crystal	case	theory	remark	final-state (screening) part of the Al 2p3/2 shift (relative to the substrate's own line) [eV]
AlN(0001) with 0.75 ML NH2 and 0.25 ML NH3 together capping every top Al atom	Al atom (bonded to 3 C, and to N of the surface) of intact adsorbed AlMe3, coverage = 1.00/nm2	r²SCAN ΔSCF on r²SCAN+rVV10 geometries	its lab check passed, but had no case like this; the slab has an unscreened polarization field	0.43